First-principles data

According to DFT-r2SCAN, a (100) film of YbCu2Si2 (about 8 Å thick, with Pt for the outermost Cu) has a WF of 4.36 eV.
At the vdW-DF3-opt2 level, the (11$\bar{2}$0) surface plane of Cu$_3$Ir (space group R$\bar{3}$m, #166) (7.8 Å slab) shows a WF of 4.78 eV.
At the DFT-HSE06 level, the (10$\bar{1}$0) surface plane of AuPt$_2$Y$_3$Zn$_3$ (space group P$\bar{6}$2m, #189) (6.3 Å slab) shows a WF of 3.24 eV.
According to WC, the (11$\bar{2}$0) surface plane of C$_2$TiV (space group P6$_3$/mmc, #194) (7.4 Å slab) has a WF of 3.61 eV.
According to HSE12, the (11$\bar{2}$0) surface plane of Co$_2$Ni$_7$ (space group P$\bar{3}$1m, #162) (6.4 Å slab) (remark: doubtful: the run may have ended in a false, metastable or unconverged electronic or spin state) has a WF of 4.00 eV.
At the DFT-PBEsol level, a thin (110)-oriented layer of cadmium oxide (CdO) (~11 Å thick) (remark: doubtful: the gap is so narrow that the bands may be crossed or inverted) shows a theoretical band gap of 0.06 eV.
According to DFT-r2SCAN, a thin (100)-oriented layer of Au$_2$Ca$_2$Zn (roughly 11 angstroms thick, using the ordered phase's crystallographic axes, outermost calcium atoms replaced by strontium) (remark: doubtful) has an average DOS within approximately ±0.2 eV of the Fermi level of 0.456 states/eV per atom.
According to DFT-r2SCAN, a neutral v$_\text{H}$ center in BiHSrZn (space group P3m1, #156) (36 atoms per supercell) has a mean outward NN displacement Δr around the defect of -0.210 angstrom and a maximum host-atom displacement Δr$_{max}$ of 0.210 angstrom.
According to DFT-HSE06, a neutral Zr vacancy in ZrTi3Ge2 (space group I4mm) (30-atom cell, from the pure elements) (remark: doubtful: it includes the strain energy of another functional's geometry) has a formation energy of 4.44 eV.
At the DFT-PBEsol level, a thin (001)-oriented layer of protactinium tetrachloride (PaCl$_4$) (approximately 8 Å thick, with F on the outermost Cl sites) (remark: doubtful) shows a WF of 4.90 eV.
At the DFT-HSE06 level, a neutral v$_\text{O}$ center (site 2 of 5) in O$_{12}$TaTi$_5$ (space group C2/m, #12) (36-atom simulation cell, with respect to the elemental phases) (remark: doubtful: it includes the strain energy of another functional's geometry) shows a formation energy of 6.27 eV.
At the DFT-PBEsol level, the (100) surface plane of zirconium disulfide (ZrS$_2$) (space group P2$_1$/m, #11) (4.8 Å slab) shows an electron affinity (EA) of 5.11 eV.
According to DFT-HSE06, Pd$_3$S$_2$Tl$_2$ (space group R$\bar{3}$m, #166) has a c$_{33}$ of 88.81 GPa, a c$_{44}$ of 18.01 GPa, a ν$_{VRH}$ of 0.408, a speed of sound (longitudinal, polycrystalline) of 2.808 km/s, a polycrystalline transverse sound velocity of 1.108 km/s and a Debye temperature from elastic constants of 137.3 K.
At the DFT-HSE06 level, LaNi$_2$O$_4$ (space group C2/c, #15) (remark: doubtful: the cell isn't fully relaxed) shows a theoretical widest DOS gap near the Fermi level E$_F$ of 0.275 eV, a theoretical gap between the highest occupied and lowest unoccupied levels of 0.000 eV and a max. atomic spin moment m$_s$ of 0.623 μB.
At the DFT-HSE06 level, a neutral S-on-Se antisite (site 2 of 4) in Ge2SSe (space group Cm) (48-atom cell, from the pure elements) (remark: doubtful: it includes the strain energy of another functional's geometry) shows a formation energy of -0.05 eV.
At the DFT (LDA) level, a neutral v$_\text{Ge}$ center (site 2 of 5) in ordered Ge$_{0.3125}$Si$_{0.6875}$ (space group P3m1, #156) (64 atoms per supercell) shows a theoretical gap between the highest occupied and lowest unoccupied levels of 0.000 eV.